r2SCAN+rVV10 run on trigonal HfS2 (space group P-3m1), 1T polytype, in shear on (0001) along [1-100], other stresses relaxed (remark: not checked against measurements; the indices depend on the axes' setting, which may be turned 180° about c from the usual one) finished: engineering shear strain at the peak stress = 8.7 %
RPBE run on Ti5Si3 (space group P63/mcm), Mn5Si3-type structure, in shear on (01-10) along [0001], other stresses relaxed (remark: not checked against measurements) finished: engineering shear strain at the peak stress = 23.5 %
r²SCAN run on cubic Mo3Si (space group Pm-3n), Cr3Si-type structure, in shear on (011) along [100], other stresses relaxed (remark: not checked against measurements; in r2SCAN an instability sets in before the peak) finished: engineering shear strain at the peak stress = 29.7 %
RPBE run on hexagonal Ru (space group P63/mmc), in shear on (11-22) along [-1-123], other stresses relaxed (remark: not checked against measurements; in r2SCAN an instability sets in before the peak) finished: engineering shear strain at the peak stress = 15.1 %